Simulation summary

Compound & Symmetry & Case & Method & Remark & Result \\
\hline
willemite-II Si3N4 & No. 220 & (001) in-plane biaxial strain of +3% & PET-OMat-S+D3(BJ) (machine-learned potential) & - & strain energy per atom 20.67 meV/atom; average in-plane normal stress (+ tensile, − compressive) 11.16 GPa \\
Sn3ZnO4 & No. 2 & - & B3LYP & doubtful: it includes the strain energy of another functional's geometry & ΔE relative to the Pmm2 ordered structure (35% unlike pairs) -9.017 meV/atom \\